DFT results

Calculations on Co substituting for V (12-fold site) in V3B2 [P4/mbm] (1 in 18) with DFT-LDA yield an electronic DOS in a window of about ±0.4 eV centered on the Fermi energy of 0.472 states/eV per atom, a spin polarization near EF of -0.99 %, a total magnetization of the cell of 1.091 Bohr magnetons and a highest spin moment of any atom of 0.666 Bohr magnetons.